DFT results

compound  method  remark  result
MoO2 on Mo(111)  r2SCAN+rVV10//rev-vdW-DF2  the same calculation in rev-vdW-DF2 missed its lab check  ΔE_ads (negative for stable adsorption) -7.72 eV; formation energy, ΔE_form, using solid Mo, H2O gas and H2 gas as references -3.27 eV
PF3 on Al/Co-terminated CoAl(110)  rev-vdW-DF2  this method missed its lab check  ΔE_ads (negative for stable adsorption) -1.94 eV; formation energy taking HF(g), PH3(g) and H2(g) as reference states -3.34 eV